At the DFT-r2SCAN level, a Ga atom (bonded to 5 O; to 4 O without the defect; 3.04 Å from the defect) at interstitial H (charge -1; as H on metal; nearest metals Ga at 1.7 Å, Zn at 1.7 Å, Ga at 3.0 Å, In at 3.3 Å and Ga at 3.4 Å) in a-InGaZnO4 (remark: not checked against measurements; a learned potential made the glass; the structure isn't a minimum in HSE06; usually not the lowest form at this charge; without the cell's charged background, about 0.2 eV higher per unit of positive charge; with the core hole its sign may differ) shows an initial-state Ga 1s binding-energy shift (relative to its element's mean in the defect-free film) of -0.06 eV and an initial-state Ga 1s binding-energy shift (relative to the same atom without the defect) of -0.12 eV.